Computed values

formula & symmetry & case & functional & result & experiment \\
\hline
Ag1 Te3 & Im-3m & - & r2SCAN & shear modulus 23 GPa; Young's modulus E 62 GPa & - \\
Cu1 Ga3 P2 Se2 & Fmm2 & carriers: electrons & PBEsol, with the gap widened to HSE06's & high-frequency dielectric constant with the band gap corrected to the HSE06 value 9.4; static dielectric constant with the band gap corrected to the HSE06 value 12.2 & - \\
Ga1 In1 Te3 & Cc & (010)-oriented surface & r2SCAN & γ_surf 0.3 J/m² & - \\
Li1 Mn1 Ni1 O4 & Imma & - & r2SCAN & shear modulus 68 GPa; Young's modulus E 177 GPa & - \\
zircon-type ZrSiO4 & - & gap: HSE06, wavelength: 589, thickness: 500 & an independent-particle absorption spectrum (r²SCAN, shifted to HSE06's gap) & calculated absorption onset offset E_onset − E_g 0.32 eV; optical constant n at 589 nm 1.91; birefringence at 589 nm 0.059 & refractive index = 1.94 (zircon, at 589 nm, mean over optical directions), size of the birefringence = 0.053 (zircon, at 589 nm) \\
Os2Sn3 & Pbcn & - & r2SCAN & compression modulus 162 GPa & - \\
O12 Y4 Zr3 & P-1 & - & r2SCAN & high-frequency dielectric constant ε_∞ (r2SCAN) 4.21 & - \\
La1 Mg4 Y1 & F-43m & - & r2SCAN & enthalpy of formation -0.1 eV per atom & - \\